Simulation summary

Formula; Symmetry; Method; Remark; Result; measured
Ag2HF3; P-1; HSE06; -; "calculated direct band gap 2.92 eV; calculated electronic band gap Eg with SOC included 2.37 eV; calculated smallest direct gap including spin–orbit coupling (SOC) 2.81 eV"; -
Ba₂AgCuS₂F₂; P4̄m2; HSE06; -; "calculated direct band gap 2.71 eV; calculated electronic band gap Eg with SOC included 2.69 eV"; -
NiIrO₄; P2/c; HSE06; -; calculated direct band gap 1.25 eV; -
Tl₃TbTm₂Se₆; C2/m; HSE06; 4f levels left out; "calculated direct band gap 2.12 eV; calculated electronic band gap Eg with SOC included 1.51 eV; calculated smallest direct gap including spin–orbit coupling (SOC) 1.89 eV"; -
Sr₂CuPtO₆; P2₁/c; HSE06; -; calculated direct band gap 0.48 eV; -
C8H8Br2CoN2S2; C2/c; HSE06; -; calculated direct band gap 2.97 eV; -
RbLuFeO3; Cmcm; HSE06; -; calculated direct band gap 2.43 eV; -
NbOICl₂; C2; HSE06; -; "calculated direct band gap 2.05 eV; calculated electronic band gap Eg with SOC included 1.92 eV; calculated smallest direct gap including spin–orbit coupling (SOC) 1.92 eV"; -
RbBa₂AcF₈; I4̄m2; HSE06; -; "calculated direct band gap 8.69 eV; calculated electronic band gap Eg with SOC included 8.48 eV; calculated smallest direct gap including spin–orbit coupling (SOC) 8.53 eV"; -
(NH4)2NaFeF6; Fm-3m; HSE06; -; calculated direct band gap 5.25 eV; -
C₁₄H₂₄Br₃CoN₄; P1̄; HSE06; -; "calculated direct band gap 2.56 eV; calculated electronic band gap Eg with SOC included 2.38 eV"; -
La₂BiAs₃; Imm2; HSE06; -; "calculated direct band gap 0.36 eV; calculated electronic band gap Eg with SOC included 0.00 eV"; -
TlMnTiCl₆; Cc; HSE06; -; "calculated direct band gap 2.63 eV; calculated electronic band gap Eg with SOC included 2.62 eV"; -
Ag6MgS4; P42/nmc; HSE06; -; "calculated direct band gap 1.61 eV; calculated electronic band gap Eg with SOC included 1.55 eV"; -
NbS₂Br₂; P1̄; HSE06; -; "calculated direct band gap 2.47 eV; calculated electronic band gap Eg with SOC included 2.43 eV"; -
Ni2Mn3Nb(PO4)6; P1; HSE06; -; calculated direct band gap 2.67 eV; -
Cd₂Sn₂Sb₃P; C2; GW (G0W0@HSE06); -; "calculated direct band gap 0.36 eV; spectral weight of the quasiparticle peak at the VBM 0.74; Z_CBM 0.76"; -
TiOI; Pmmn; HSE06; -; "calculated direct band gap 1.94 eV; calculated electronic band gap Eg with SOC included 1.73 eV"; -
Gd2O2IBr; P4mm; HSE06; -; "calculated direct band gap 4.70 eV; calculated electronic band gap Eg with SOC included 4.29 eV"; -
K₂Sc(CO₃)(PO₄); P2₁/m; HSE06; -; "calculated direct band gap 6.56 eV; calculated electronic band gap Eg with SOC included 6.53 eV"; -
Sr4BiPO; I4mm; HSE06; -; "calculated direct band gap 1.71 eV; calculated electronic band gap Eg with SOC included 1.21 eV; calculated smallest direct gap including spin–orbit coupling (SOC) 1.24 eV"; -
Sr5V3O12Br; P63/m; HSE06; -; "calculated direct band gap 5.28 eV; calculated electronic band gap Eg with SOC included 5.23 eV"; -
K₄SeS; R3̄m; r²SCAN+rVV10; -; calculated direct band gap 2.58 eV; -
Ca2P2O7·2H2O; P-1; HSE06; -; "calculated direct band gap 7.15 eV; calculated electronic band gap Eg with SOC included 7.05 eV"; -
C₈H₁₁N₃O₄Zn; P1̄; HSE06; -; "calculated direct band gap 4.16 eV; calculated electronic band gap Eg with SOC included 4.16 eV"; -
ZnMnAs₂O₇; P2₁/c; HSE06; -; calculated direct band gap 3.17 eV; -
α-europium(II) metaborate; -; HSE06; -; calculated direct band gap 2.47 eV; -
BeAl₂O₄ (beryllium aluminate); Pnma; HSE06; -; "calculated direct band gap 8.33 eV; calculated electronic band gap Eg with SOC included 8.33 eV"; band gap 9.0 eV (chrysoberyl, single crystal)
CsBe₂SbBr₈; R3̄; HSE06; -; "calculated direct band gap 3.61 eV; calculated electronic band gap Eg with SOC included 3.21 eV; calculated smallest direct gap including spin–orbit coupling (SOC) 3.27 eV"; -
Ca2ScIrO6; C2/m; HSE06; -; calculated direct band gap 0.92 eV; -
CdVO3; Pnma; HSE06; -; calculated direct band gap 2.91 eV; -
CsTl₂AsO₄; Imm2; HSE06; -; "calculated direct band gap 3.71 eV; calculated electronic band gap Eg with SOC included 3.61 eV; calculated smallest direct gap including spin–orbit coupling (SOC) 3.61 eV"; -